First-principles data

* Ga1 La1 Te3 (P3m1): PBE0 calculated energy gap 1.36 eV
* Al1 In1 N4 Sc2 (Pmm2): DFT (LDA) average ε$_∞$ 8.428
* MoGe (P213), (001) surface, 4.9 Å film: DFT-PBE WF 4.38 eV
* Ba2Mg (I4/mcm), (101) surface, 5.6 Å film: DFT-PBEsol WF 2.46 eV
* FeSi-type RuSi, neutral Si antisite on the Ru site, Si-rich environment, 32 atoms per supercell: vdW-DF-C09 (remark: doubtful: it includes the strain energy of another functional's geometry) defect formation energy 0.70 eV
* ordered LiCl$_{0.5}$Br$_{0.5}$ (R-3m), neutral Li vacancy, supercell of 28 atoms: DFT-PBE (remark: doubtful: the moment doesn't fit the electron count, so bands are partly filled on this k-mesh) calculated largest E$_g$ near the Fermi energy 5.114 eV, calculated E$_{LUMO}$ − E$_{HOMO}$ 0.000 eV
* α-PtO2 (P-3m1): r2SCAN+D3(BJ) volume 11.5 Å3/atom
* S1 Se1 Sn1 (P3m1), neutral Se vacancy (site 1 of 2), supercell of 24 atoms: DFT (LDA) calculated E$_{LUMO}$ − E$_{HOMO}$ 0.000 eV